* Ge (Fd-3m) substitutionally doped with 1.4×10²¹ cm⁻³ B (3.12 at.%), neutral dopants arranged periodically, fixed undoped r2SCAN cell, without spin-orbit interaction, E_c evaluated at L: TASK on r2SCAN geometries (remark: not checked against measurements) energy of the conduction valley at Γ relative to the band edge (undoped host) -0.077 eV, change on doping in the energy of the conduction valley at Γ relative to the band edge -0.007 eV, energy of the conduction valley at 0.81 of the way from Γ to X relative to the band edge (undoped host) 0.439 eV, change on doping in the energy of the conduction valley at 0.81 of the way from Γ to X relative to the band edge 0.024 eV
* polar Pca2₁ Hf0.5Zr0.5O2 containing Ca on 3.12% of cation sites together with compensating O-site vacancies on 1.56% of O sites, (111) film, +1% biaxial strain, Zr16Hf15CaO63 SQS cell, homogeneous polarization switching with polar and spacer layers interchanged: HSE06 on r2SCAN+rVV10 geometries (remark: not checked against measurements) switching barrier 48.9 meV per formula unit
* atomic N on the Ru(0001) surface, the most weakly bound atom of an adsorbed layer of 10.5 N atoms/nm² (6 per cell), with the others left on the surface, most stable site: rev-vdW-DF2 (remark: metastable, as a structure with two adatoms bonded lies lower) largest displacement of a host atom (in the cell, from all its N atoms together) 0.12 Å, strain energy of the host lattice (in the cell, from all its N atoms together) 0.71 eV
* gas-phase dissociation NbF5(OH2)⁻ → NbF4(OH2)⁻ (as loosely held pieces) + F: ωB97M-V//ωB97X-D3(BJ) (remark: not checked against measurements) dissociation energy at 0 K 5.61 eV
* substitutional nitrogen impurity (N_O) in amorphous In-Ga-Zn-O of composition In:Ga:Zn = 3:1:2, charge state -1, nitride ion, bond lengths N–Ga 1.91 Å and N–In 2.04, 2.14 and 2.18 Å: DFT (r2SCAN) (remark: a learned potential made the glass) highest harmonic wavenumber of the defect's atoms, with the host held 720 cm-1, Bader charge of that N -1.52 e
* gas-phase dissociative ionization e⁻ + GeH2(thf) → GeH2⁺ (as loosely held pieces) + THF + 2 e⁻, thf: tetrahydrofuran: ωB97M-V//ωB97X-D3(BJ) (remark: not checked against measurements) thermochemical threshold energy at 0 K 9.49 eV
* beta-Ga2O3 in C2/m, vacancy on O's site, fourfold O site, neutral, 1e20 defects/cm³, averaged over directions: r2SCAN + T-matrix and Boltzmann transport (remark: this method missed its lab check; probably a little high, from the phonon mesh; a lower structure may have been missed; this charge state may not be the stable one) reduction of the lattice thermal conductivity at 300 K 19 %, added thermal resistivity at 300 K 12 m K/kW
* a-SiO2 with 4.1 OH/nm², etch step (*O)SiF3 + HCl(g) → *OH + SiClF3(g) (HCl breaking the last Si-O back bond; once the site has reacted with 2 HF), initial first coordination shell of one Si: F at 1.57, 1.57, 1.57 Å and O at 1.59 Å, in-plane cell area 1.45 nm²: RPBE//r2SCAN+rVV10 (remark: not checked against measurements; a better way to the gas may need less; one patch of a glass that a learned potential made; one site of one small amorphous model; the surface is metastable, as it has a lower form) desorption energy of the gaseous product -0.03 eV